With transition-state theory on r²SCAN+rVV10, we obtain for MoOCl4 adsorbed on a full inhibitor layer of butylphosphonic acid (bound by BuPO3H2 + OH* → PC4H10O3* + H2O; 5.4 per nm²), less one molecule per cell, on a-Al₂O₃ (7.2 OH/nm²) (lateral cell area: 1.11 nm²) (remark: not checked against measurements; one patch of a glass that a learned potential made; the reference layer relaxed to a lower form; the slab has a lower form; with estimated vibrations) an Arrhenius desorption activation energy of the intact molecule at 400 °C of 0.85 eV, a log₁₀ of the Arrhenius prefactor for desorption of the intact molecule, in s⁻¹, at 400 °C of 16.6, a base-10 logarithm of the rate constant for desorption of the intact molecule in s⁻¹ at 250 °C of 8.3, a base-10 logarithm of the rate constant for desorption of the intact molecule in s⁻¹ at 400 °C of 10.2 and a base-10 logarithm of the rate constant for desorption of the intact molecule in s⁻¹ at 550 °C of 11.4.
With RPBE on rescaled r²SCAN geometries, we obtain for a free-standing 1.35 nm thick (110) film of W (space group Im-3m) (6 atomic layers) (remark: this method missed its lab check on elements' work functions) a Φ of 4.66 eV.